When MnCoMg<sub>30</sub>O<sub>32</sub> in P4/mmm, tetragonal is calculated with r²SCAN+U, the magnitude of e²qQ/h at the Mn site is 0.524 MHz and the highest NQR transition frequency for Mn is 0.154 MHz.

When In<sub>5</sub>Mg<sub>2</sub>Sc in I4/mmm, tetragonal is calculated with DFT (r2SCAN), the magnitude of e²qQ/h at the Mg site is 3.80 MHz and the highest NQR transition frequency for Mg is 1.09 MHz.

We ran r²SCAN+rVV10 on CsCuZnTe2 in Cmme and found that its magnitude of e²qQ/h at the Cu site is 47.8 MHz, its highest NQR transition frequency for Cu is 24.1 MHz, its principal component of the electric field gradient at the zinc site is -0.73 ×10²¹ V/m², its (V<sub>xx</sub> − V<sub>yy</sub>)/V<sub>zz</sub> at the Zn site is 0.64, its magnitude of e²qQ/h at the Zn site is 2.15 MHz and its highest NQR transition frequency for Zn is 0.603 MHz.

We ran r²SCAN+U on Ca2MnTaO6 in P21/c and found that its magnitude of e²qQ/h at the Mn site is 49.6 MHz, its highest NQR transition frequency for Mn is 14.9 MHz, its principal component of the electric field gradient at the tantalum site is 14.8 ×10²¹ V/m², its (V<sub>xx</sub> − V<sub>yy</sub>)/V<sub>zz</sub> at the Ta site is 0.29, its magnitude of e²qQ/h at the Ta site is 1137 MHz and its highest NQR transition frequency for Ta is 241 MHz.

We ran DFT (r2SCAN) on Al<sub>2</sub>Cu<sub>4</sub>MnTi in P4/mmm, tetragonal and found that its magnitude of e²qQ/h at the Mn site is 2.93 MHz, its highest NQR transition frequency for Mn is 0.878 MHz, its principal component of the electric field gradient at the copper site is 0.07 ×10²¹ V/m², its (V<sub>xx</sub> − V<sub>yy</sub>)/V<sub>zz</sub> at the Cu site is 0.72, its magnitude of e²qQ/h at the Cu site is 0.361 MHz and its highest NQR transition frequency for Cu is 0.196 MHz.

We ran DFT (r2SCAN) on AlZnPd<sub>2</sub>Sr<sub>2</sub> in Ibam, orthorhombic and found that its magnitude of e²qQ/h at the Pd site is 30.8 MHz, its highest NQR transition frequency for Pd is 9.23 MHz, its principal component of the electric field gradient at the zinc site is -1.05 ×10²¹ V/m², its (V<sub>xx</sub> − V<sub>yy</sub>)/V<sub>zz</sub> at the Zn site is 0.47, its magnitude of e²qQ/h at the Zn site is 3.10 MHz and its highest NQR transition frequency for Zn is 0.894 MHz.

When Co<sub>3</sub>ZrB in Pm-3m, cubic is calculated with DFT (r2SCAN), the magnitude of e²qQ/h at the Co site is 17.8 MHz, the highest NQR transition frequency for Co is 3.62 MHz, the principal component of the electric field gradient at the boron site is 0.16 ×10²¹ V/m², the (V<sub>xx</sub> − V<sub>yy</sub>)/V<sub>zz</sub> at the B site is 0.00, the magnitude of e²qQ/h at the B site is 0.154 MHz and the highest NQR transition frequency for B is 0.077 MHz.

When ScHfRu2 in P4/mmm is calculated with DFT (r2SCAN), the magnitude of e²qQ/h at the Hf site is 231 MHz, the highest NQR transition frequency for Hf is 49.6 MHz, the principal component of the electric field gradient at the ruthenium site is 0.66 ×10²¹ V/m², the (V<sub>xx</sub> − V<sub>yy</sub>)/V<sub>zz</sub> at the Ru site is 0.55, the magnitude of e²qQ/h at the Ru site is 7.33 MHz and the highest NQR transition frequency for Ru is 2.09 MHz.

We ran DFT (r2SCAN) on PdTiAs in Pnma, orthorhombic and found that its magnitude of e²qQ/h at the As site is 43.2 MHz and its highest NQR transition frequency for As is 22.0 MHz.

We ran r²SCAN+rVV10 on Ba<sub>4</sub>NaGe<sub>3</sub>S<sub>10</sub>Cl in P6<sub>3</sub>, hexagonal and found that its magnitude of e²qQ/h at the Ge site is 36.9 MHz, its highest NQR transition frequency for Ge is 5.89 MHz, its principal component of the electric field gradient at the chlorine site is 2.20 ×10²¹ V/m², its (V<sub>xx</sub> − V<sub>yy</sub>)/V<sub>zz</sub> at the Cl site is 0.00, its magnitude of e²qQ/h at the Cl site is 4.34 MHz and its highest NQR transition frequency for Cl is 2.17 MHz.

When MnMgB<sub>4</sub> in Pbam, orthorhombic is calculated with DFT (r2SCAN), the magnitude of e²qQ/h at the Mn site is 33.5 MHz and the highest NQR transition frequency for Mn is 9.82 MHz.

When Zr2AsPS2 in Imm2 is calculated with DFT (r2SCAN), the magnitude of e²qQ/h at the As site is 138 MHz, the highest NQR transition frequency for As is 72.8 MHz, the principal component of the electric field gradient at the phosphorus site is 8.56 ×10²¹ V/m², the (V<sub>xx</sub> − V<sub>yy</sub>)/V<sub>zz</sub> at the P site is 0.31, the principal component of the electric field gradient at the sulfur site is -1.30 ×10²¹ V/m² and the (V<sub>xx</sub> − V<sub>yy</sub>)/V<sub>zz</sub> at the S site is 0.54.

We ran DFT (r2SCAN) on LaCuAs2 in I4/mmm and found that its magnitude of e²qQ/h at the Cu site is 4.88 MHz and its highest NQR transition frequency for Cu is 2.44 MHz.

We ran r²SCAN+rVV10 on Li2ZrCl6 in P-31c and found that its magnitude of e²qQ/h at the Cl site is 8.16 MHz and its highest NQR transition frequency for Cl is 4.09 MHz.

We ran DFT (r2SCAN) on Zn<sub>4</sub>MgLa in P6/mmm, hexagonal and found that its magnitude of e²qQ/h at the Mg site is 1.55 MHz, its highest NQR transition frequency for Mg is 0.466 MHz, its principal component of the electric field gradient at the zinc site is 3.03 ×10²¹ V/m², its (V<sub>xx</sub> − V<sub>yy</sub>)/V<sub>zz</sub> at the Zn site is 0.00, its magnitude of e²qQ/h at the Zn site is 8.93 MHz and its highest NQR transition frequency for Zn is 2.68 MHz.

When Zn<sub>2</sub>Ag<sub>9</sub>Mg in P4/mmm, tetragonal is calculated with DFT (r2SCAN), the magnitude of e²qQ/h at the Zn site is 0.425 MHz and the highest NQR transition frequency for Zn is 0.127 MHz.